At the rev-vdW-DF2 level, the reaction Si(CH3)2(OCH(CH2N(CH3)2)(CH3))* → Si(CH3)(OCH(CH2N(CH3)2)(CH3))* + CH3* on Cu(111) shows a d(Si–C) at the transition state for the bond being cleaved of 2.87 Å, an imaginary frequency of the transition state (magnitude, rigid slab) of 92 cm^-1, a net Bader charge of the adsorbate at the transition state of 0.01 e and a zero-point energy correction to the forward activation energy of -0.08 eV. At the r2SCAN-D4/SMD//B3LYP-D4 level, Si–C bond cleavage in the SiC or SiCO cluster model Si(OH)F2-CH2SiH3 by HF2⁻ in aqueous solution (extra explicit waters: 3, etchant: 1 M, mechanism: associative) (remark: this method missed its lab check; the change with temperature is unreliable; B3LYP-D4 and ωB97M-V disagree, so the saddle may be misplaced) shows a decadic logarithm of the Eyring–Polanyi rate per bond in s⁻¹ at 80 °C with etchant at 1 mol dm⁻³ of -2.6. At the ωB97M-V/SMD//B3LYP-D4 level, the aqueous cleavage of the Si-O bond of Si((CH2)3NH2)(OH)2-OSiH3 (a cluster model of a low-k film or a silane's monolayer) by water (pure water, 3 explicit water molecules added, via the associative pathway) (remark: this method missed its lab check; in ωB97M-V/SMD it lies below a neighboring minimum, so is no barrier from that side) shows a relative Gibbs energy of TS2 (hydrogen transfer, 25 °C, separated reactants as zero) of 60.8 kJ mol⁻¹. At the r2SCAN ΔSCF on r2SCAN+rVV10 geometries level, a Cl atom (in ClW; bonded to W) of reacted WCl5 (split into ClW (on Mo) and 4 × Cl (on Mo)) on pristine Mo(110) (surface concentration Γ = 0.89 nm⁻²) (remark: not checked against measurements; other products may be lower) shows a Cl 2p3/2 XPS shift due to initial-state effects, relative to H-bound Cl in HCl vapor, after adding the work function of the surface without adsorbate of -0.71 eV. According to hybrid DFT (HSE06), Pt replacing Zn in ZnO (charge +2, spin 1, about C3v symmetry, nucleus: Zn with 4 O at 1.92 to 2.07 Å, 3.04 Å from the atom with the most spin, mean of 3 alike) (remark: the ground state is unsure; the isotropic part lacks core polarization) has an isotropic hyperfine coupling constant of ⁶⁷Zn of -2.44 MHz and a ⁶⁷Zn anisotropic hyperfine constant b (A∥ = a + 2b) of 0.07 MHz. At the PBE0-D3(BJ)//ωB97X-D3(BJ) level, the gas-phase ion-pair formation e⁻ + Si(O)MeCl → SiMeCl⁺ + O⁻ + e⁻ (remark: not checked against measurements) shows a thermochemical threshold Eth(0 K) of 13.05 eV. According to r2SCAN + transition-state theory with r2SCAN vibrations, the Ru(10-11) surface vacancy (hcp phase) (most stable termination, unreconstructed) (remark: this method missed its lab check on pure metals' adatoms; may include the magnetism of the slab's underside; uses lower magnetic states in which it wasn't relaxed) has a log10 of the [010]-direction defect diffusion coefficient in cm²/s at 300 °C of -11.2, a log10 surface mass diffusivity δD [cm³/s], [010] direction, 100 °C of -40.3, a log10 surface mass diffusivity δD [cm³/s], [010] direction, 300 °C of -29.5 and a log10 surface mass diffusivity δD [cm³/s], [010] direction, 400 °C of -26.5. According to DD-PBE0 on HSE06 geometries, Pd on Si's site next to interstitial H in diamond cubic Si (Fd-3m) (charge 0, spin 1/2, about C1 symmetry, nucleus: Pd with 1 H at 1.66 Å and 4 Si at 2.33 to 2.44 Å, part of the defect, 2.41 Å from the atom with the most spin) has a net spin within the atom's Voronoi cell of 0.174 electrons.